| compound | system | functional | remark | result |
|---|---|---|---|---|
| amorphous InGaZnO4 (cooled at 270 K/ps) | O atom (bonded to 2 In, 1 Ga and 1 Zn at 1.84 to 2.32 Å), defect-free, quenched sample 2 | LAK on r2SCAN geometries | such values missed their lab check; a learned potential made the glass; the sign means little, as η is near 1 | C_Q (e²qQ/h) of ¹⁷O 3.35 MHz |
| amorphous indium-zinc oxide (1:3 In:Zn) | O atom (bonded to 2 In and 2 Zn; to 3 In and 2 Zn without the defect; 3.80 Å from the defect) at interstitial H (charge -1; as a hydroxyl; nearest metals Zn at 2.2 Å, Zn at 2.4 Å, Zn at 2.4 Å, In at 2.6 Å and Zn at 2.7 Å) | r²SCAN | such values missed their lab check; a learned potential made the glass; it may ionize in a larger cell; metals trap two of the electrons, and in HSE06 such forms are almost never as stable as charge +1; includes a lasting rearrangement of the glass | C_Q (e²qQ/h) of ¹⁷O -1.69 MHz; quadrupolar asymmetry 0.79 |
| amorphous oxide with a metal composition of In:Ga:Zn = 1:2:1 | O atom (of a hydroxyl; neighbours Ga at 1.88 Å (which has 4 O), Ga at 2.04 Å (5 O); H at 0.966 Å; 0.97 Å from the defect) at interstitial H (charge -1; as a hydroxyl; nearest metals Ga at 2.5 Å, Ga at 2.6 Å, Ga at 2.9 Å, Ga at 3.0 Å and Zn at 3.2 Å) | r²SCAN | such values missed their lab check; a learned potential made the glass; metals trap two of the electrons, and in HSE06 such forms are almost never as stable as charge +1; the sign means little, as η is near 1 | C_Q (e²qQ/h) of ¹⁷O 7.67 MHz; quadrupolar asymmetry 0.86 |
| amorphous oxide with a metal composition of In:Ga:Zn = 2:2:1 | O atom (bonded to 2 In, 1 Ga and 1 Zn at 2.04 to 2.15 Å), quenched structure 1, no defects | HSE06 on r2SCAN geometries | such values missed their lab check; a learned potential made the glass; the sign means little, as η is near 1 | C_Q (e²qQ/h) of ¹⁷O 3.32 MHz |
| amorphous oxide with a metal composition of In:Ga:Zn = 10:1:1 | O atom (bonded to 3 In; 3.54 Å from the defect) at interstitial H (charge -1; as a hydroxyl; nearest metals In at 2.6 Å, In at 2.6 Å, In at 2.8 Å, In at 2.9 Å and In at 3.0 Å) | LAK on r2SCAN geometries | such values missed their lab check; a learned potential made the glass; it may ionize in a larger cell; metals trap two of the electrons, and in HSE06 such forms are almost never as stable as charge +1; includes a lasting rearrangement of the glass | C_Q (e²qQ/h) of ¹⁷O 1.42 MHz |
| a-In2O3 | O atom (bonded to 4 In at 2.08 to 2.40 Å), quenched structure 1, no defects | r²SCAN | such values missed their lab check; a learned potential made the glass | C_Q (e²qQ/h) of ¹⁷O 4.03 MHz; quadrupolar asymmetry 0.23 |
| amorphous oxide with a metal composition of In:Ga:Zn = 1:1:4 | O atom (bonded to 2 In and 2 Zn; 3.32 Å from the defect) at interstitial H (charge -1; as H on metal; nearest metals Zn at 1.7 Å, Zn at 1.8 Å, Zn at 2.2 Å, Zn at 2.7 Å and Zn at 2.9 Å) | r²SCAN | such values missed their lab check; a learned potential made the glass; usually not the lowest form at this charge | C_Q (e²qQ/h) of ¹⁷O 1.81 MHz; quadrupolar asymmetry 0.21 |
| amorphous indium-gallium oxide (3:1 In:Ga) | O atom (bonded to 3 In and 1 Ga; 3.62 Å from the defect) at interstitial H (charge -1; as H on metal; nearest metals In at 1.9 Å, In at 2.0 Å, In at 3.2 Å, In at 3.4 Å and In at 3.5 Å) | r²SCAN | such values missed their lab check; a learned potential made the glass; usually not the lowest form at this charge | C_Q (e²qQ/h) of ¹⁷O -2.42 MHz; quadrupolar asymmetry 0.63 |
| amorphous oxide with a metal composition of In:Ga:Zn = 2:1:1 | O atom (bonded to 2 In and 2 Zn; 3.63 Å from the defect) at an O vacancy (charge 0; the missing O was bonded to 2 In and 2 Zn; nearest metals In at 1.3 Å, In at 1.8 Å, Zn at 2.3 Å, Zn at 2.7 Å and Ga at 3.5 Å) | HSE06 on r2SCAN geometries | such values missed their lab check; a learned potential made the glass; includes a lasting rearrangement of the glass | C_Q (e²qQ/h) of ¹⁷O -1.91 MHz |
| amorphous oxide with a metal composition of In:Ga:Zn = 3:1:1 | O atom (bonded to 4 In; 3.67 Å from the defect) at an O vacancy holding one H (charge +1; as H on metal; the missing O was bonded to 2 In, 1 Ga and 1 Zn; nearest metals Ga at 1.9 Å, In at 2.4 Å, In at 2.5 Å, Zn at 2.6 Å and In at 3.4 Å) | LAK on r2SCAN geometries | such values missed their lab check; a learned potential made the glass | C_Q (e²qQ/h) of ¹⁷O -2.75 MHz |
| amorphous In-Ga oxide (In:Ga = 1:1) | O atom (bonded to 2 In and 1 Ga; 2.99 Å from the defect) at an O vacancy holding two H (charge +2; as one H on metal and a hydroxyl; the missing O was bonded to 1 In and 2 Ga; nearest metals Ga at 1.8 Å, Ga at 1.9 Å, In at 2.4 Å, Ga at 3.4 Å and In at 3.8 Å) | r²SCAN | such values missed their lab check; a learned potential made the glass | C_Q (e²qQ/h) of ¹⁷O 5.62 MHz; quadrupolar asymmetry 0.31 |
| amorphous oxide with a metal composition of In:Ga:Zn = 1:1:2 | O atom (bonded to 2 In and 1 Ga at 1.82 to 2.15 Å), quenched structure 1, no defects | r²SCAN | such values missed their lab check; a learned potential made the glass | C_Q (e²qQ/h) of ¹⁷O 5.08 MHz; quadrupolar asymmetry 0.06 |